Calculated properties

At the r²SCAN level, ScTiO (P4/nmm) shows an average volume per atom of 13.3 Å³ per atom.